First-principles data

## Rh₂MnSb (I4/mmm, tetragonal), (100) face, 6.1 Å thick layer
r2SCAN+rVV10 results
near-Fermi-level density of states (DOS, window half-width ≈ 0.2 eV): 0.609 states/eV per atom
electron spin polarization in an energy window around EF: 10.30 %
maximum atom-resolved spin moment: 4.404 μB

## SnSc₂MgO₆ (P-3m1, trigonal)
HSEsol results
me*: 0.55 m0

## Sr2Pd4CuSn3 (P-4m2), In substituting for Pd (site 1 of 3), 1 in 16
PET-MAD-S 1.6 (machine-learned potential) results
substitution energy: 0.8 eV

## AuCs₅Br₄ (I4/mmm, tetragonal), (100) face, 10.2 Å thick layer
HSE12 results
electron affinity (EA): 1.3 eV